When orthorhombic Cu2SiSeS2 in Imm2, orthorhombic (evaluated at temperature T = 600 K) is calculated with r2SCAN meta-GGA, the phonon frequency below which 50% of the heat is carried is 34 cm-1 and the phonon frequency below which 90% of the heat is carried is 115 cm-1.
We ran r2SCAN+rVV10 on Sr4Se3S in R-3m (at 300 K) and found that its phonon frequency below which 50% of the heat is carried for a grain size of 100 nm is 79 cm-1 and its phonon frequency below which 90% of the heat is carried for a grain size of 100 nm is 124 cm-1.
We ran r2SCAN meta-GGA on CaZrS3 in Pnma and found that its first moment of the normalized calcium partial phonon density of states is 171 cm-1, its first moment of the normalized zirconium partial phonon density of states is 160 cm-1 and its first moment of the normalized sulfur partial phonon density of states is 239 cm-1.
When Ca2AgSbO6 in P21/m is calculated with r2SCAN meta-GGA, the minimum antimony–oxygen bond distance d_min is 1.94 angstrom, the minimum silver–oxygen bond distance d_min is 2.00 angstrom and the minimum calcium–oxygen bond distance d_min is 2.29 angstrom.
We ran r2SCAN meta-GGA on triclinic Ba6Mg11F34 in P-1, triclinic (evaluated at temperature T = 600 K) and found that its third-order anharmonic force in classically sampled thermal configurations as a percent of the harmonic force is 26, its percent of heat-carrying phonon scattering due to four-phonon processes is 17 and its wave-like tunneling share of κL in percent is 64.
We ran r2SCAN+SOC on positive charge carriers (holes) in monoclinic CsLiSO3·2H2O in Cm, monoclinic and found that its Seebeck coefficient S at T = 300 K and doping concentration 1e+18 cm⁻³ is 735 uV/K, its Seebeck coefficient S at T = 300 K and doping concentration 1e+19 cm⁻³ is 536 uV/K, its Seebeck coefficient S at T = 300 K and doping concentration 1e+20 cm⁻³ is 340 uV/K and its Seebeck coefficient S at T = 300 K and doping concentration 1e+21 cm⁻³ is 152 uV/K.
When monoclinic Mg2HfTiN4 in P2/m, monoclinic is calculated with HSE06+SOC, the intrinsic thermopower at 900 K is -223 uV/K.
When orthorhombic SrYCuSe3 in Cmcm, orthorhombic is calculated with r2SCAN+SOC, the ni at 600 K is 1.8e+14 per cm³ and the ni at 900 K is 2.7e+16 per cm³.
We ran PBEsol+SOC on Sr2ZnSn3 in P63/mmc and found that its λep is 0.17, its percentage of the electron-phonon coupling constant λ from the three lowest branches is 28 %, its Tc is 0.00 K, its anisotropic Tc is 0.00 K, its electronic heat capacity coefficient renormalised by electron-phonon coupling is 2.3 mJ/(K² mol of formula units) and its N_↑(EF) + N_↓(EF) is 0.14 per eV per atom.
We ran r2SCAN meta-GGA on DyGaO3 in Pnma and found that its average on-site force constant of Dy is 242 N/m, its average on-site force constant of Ga is 279 N/m and its average on-site force constant of O is 200 N/m.
We ran r2SCAN meta-GGA on tetragonal Hf2Pt3 in I4/mmm, tetragonal and found that its pressure coefficient dω/dp of the highest optical phonon is 1.3 cm-1/GPa, its mode gamma of the highest-energy phonon is 1.56, its lowest mode gamma of vibrations at 50 cm-1 or higher is 1.56 and its incompressibility is 200 GPa.
We ran r2SCAN meta-GGA on orthorhombic Ca2ZnP2 in Cmc2_1, orthorhombic (remark: signs depend on the cell's orientation) and found that its electro-optical coefficient r23 is 1.10 pm/V, its electro-optical coefficient r51 is -0.35 pm/V, its electro-optical coefficient r33 is 0.25 pm/V, its electro-optical coefficient r13 is 0.13 pm/V and its electro-optical coefficient r42 is 0.10 pm/V.
When tetragonal La2MnZnAs2O2 in P-4m2, tetragonal (evaluated at temperature T = 600 K) is calculated with r2SCAN meta-GGA, the third-order anharmonic force in classically sampled thermal configurations as a percent of the harmonic force is 24, the percent of heat-carrying phonon scattering due to four-phonon processes is 11 and the wave-like tunneling share of κL in percent is 4.
We ran r2SCAN+rVV10 on orthorhombic CoCrSe2 in Pmm2, orthorhombic and found that its mean phonon frequency is 176 cm-1, its Debye temperature θD from the average phonon frequency is 338 K, its largest phonon band gap is 42 cm-1, its zero-point energy (ZPE) is 32.7 meV/atom and its heat capacity per unit mass at constant volume and 298 K is 0.346 kJ/(kg K).
We ran HSE06+SOC on electrons in alpha-Ga4GeO8 in C2/m and found that its (PF/τ)_max (300 K) is 2.2 ×10¹⁰ W/(m K² s), its (PF/τ)_max (600 K) is 6.2 ×10¹⁰ W/(m K² s) and its (PF/τ)_max (900 K) is 11 ×10¹⁰ W/(m K² s).
When rhombohedral Sr2PdPtO6 in R-3, rhombohedral is calculated with r2SCAN meta-GGA, the static k value is 51.3.
When orthorhombic potassium barium orthophosphate (KBaPO4) in Pnma, orthorhombic is calculated with r2SCAN meta-GGA, the electron Fröhlich coupling constant is 3.36, the polaron binding energy E_pol (electron) is 152 meV, the m*_pol (electron) is 1.0 m_e and the mean LO phonon frequency ωLO is 43 meV.
We ran r2SCAN+SOC on conduction-band electrons in calcite-type indium(III) borate and found that its Seebeck coefficient S at T = 600 K and doping concentration 1e+18 cm⁻³ is -483 uV/K, its Seebeck coefficient S at T = 600 K and doping concentration 1e+19 cm⁻³ is -288 uV/K and its Seebeck coefficient S at T = 600 K and doping concentration 1e+20 cm⁻³ is -116 uV/K.
We ran HSE06+SOC on electrons in Ca2SnS4 in Pnma and found that its Seebeck coefficient S at T = 900 K and doping concentration 1e+18 cm⁻³ is -690 uV/K, its Seebeck coefficient S at T = 900 K and doping concentration 1e+19 cm⁻³ is -492 uV/K, its Seebeck coefficient S at T = 900 K and doping concentration 1e+20 cm⁻³ is -294 uV/K and its Seebeck coefficient S at T = 900 K and doping concentration 1e+21 cm⁻³ is -105 uV/K.
We ran r2SCAN+U and PBEsol+U on BaSr3Co4O12 in P1 and found that its static k value is 17.6.
When orthorhombic lithium aluminum diselenide (LiAlSe2) in Pna2_1, orthorhombic is calculated with r2SCAN meta-GGA (remark: without LO-TO splitting), the top zone-centre optical mode is 388 cm-1.
When orthorhombic BiInSn2S5 in Cmc2_1, orthorhombic is calculated with r2SCAN+rVV10, the energy difference ΔE (non-polar reference minus polar structure) is 87.7 meV/atom.
When monoclinic Sr8RhSi2O14 in C2, monoclinic is calculated with r2SCAN meta-GGA, the heat capacity per unit mass at constant volume and 298 K is 0.454 kJ/(kg K).
When positive charge carriers (holes) in hexagonal tungsten(IV) telluride (WTe2) in P-6m2, hexagonal is calculated with r2SCAN+SOC (remark: The undoped crystal's own electrons and holes change the coefficient by 10 μV/K or more up to 10¹⁹ per cm³ at 900 K, and the second set's often at heavier doping and lower temperature too. Those values hang on the gap, and on giving electrons and holes the same relaxation time. r2SCAN usually makes a gap too narrow), the Seebeck coefficient S at T = 300 K and doping concentration 1e+18 cm⁻³ is 446 uV/K, the Seebeck coefficient S at T = 300 K and doping concentration 1e+19 cm⁻³ is 257 uV/K, the Seebeck coefficient S at T = 300 K and doping concentration 1e+20 cm⁻³ is 110 uV/K and the Seebeck coefficient S at T = 300 K and doping concentration 1e+21 cm⁻³ is 31 uV/K.